{"formula": "reactant complex of the gas-phase abstraction Rh(EtCp)(chd) + H → Rh(cyclo[CH2CHCHCHCHCH])(EtCp) + H2", "case": "doublet; chd: 1,3-cyclohexadiene", "xc": "PW6B95-D3(BJ)//ωB97X-D3(BJ)", "remark": "not checked against measurements", "relative enthalpy ΔH at 298 K (isolated reactants taken as zero) [kJ/mol]": -107.9}
{"formula": "the reactant complex of the gas-phase reaction MoH2Cp2 + SiF(OSiH3)3 → MoH2CpF + Si(OSiH3)3(cyclo[CHCHCHCHCH])", "case": "singlet; second reactant: a molecular model of a fluoride; surface modeled: silica", "xc": "ωB97M-V//ωB97X-D3(BJ)", "remark": "not checked against measurements", "relative enthalpy ΔH at 298 K (isolated reactants taken as zero) [kJ/mol]": -36.5}